Calculated properties

Task: estimate the rev-vdW-DF2 result for adsorbed CCHCHCCHC on Ru(0001).
Answer: shortest bond from adsorbate C to surface Ru 2.00 Å, longest C-C bond length within the adsorbate 1.47 Å and longest C-H bond length within the adsorbate 1.10 Å